First-principles data

1. inward diffusion of H at the Al-terminated gamma-TiAl(110) surface, indices of the four-atom cell, the most weakly bound atom of an adsorbed layer of 10.2 H atoms/nm² (7 per cell), with the others left on the surface, from its most stable site on the surface to that up to 2.15 Å deep: RPBE on rescaled rev-vdW-DF2 geometries (remark: not checked against measurements) overall barrier (without zero-point energy) 1.12 eV
2. diamond (carbon), aluminum–vacancy pair, net spin 2 μB at charge -1 and 1 μB at charge -2: HISS mass-weighted displacement ΔQ between the charge states (-1/-2) 0.64 amu^½ Å, largest displacement of an atom between the charge states (-1/-2) 0.10 Å
3. Mg3CdTe4 (P-43m), Er on Mg's site, an ordered alloy: DD-RSH-CAM (remark: the carriers may be the host's own; spin-orbit coupling matters here, and is left out; this method missed its lab check; 4f levels left out) transition level above valence band (+1/-1) 2.92 eV, transition level below conduction band (+1/-1) 0.43 eV
4. zinc-blende gallium(III) arsenide, platinum replacing gallium, charge 0, spin 3/2, about Td symmetry, nucleus: Ga with 4 As at 2.45 to 2.46 Å, 6.92 Å from the atom with the most spin, mean of 12 alike: hybrid DFT (HSE06) (remark: the ground state is unsure) net spin on the atom (in its Voronoi cell) 0.001 electrons, net p spin on the atom (in its PAW sphere) 0.001 electrons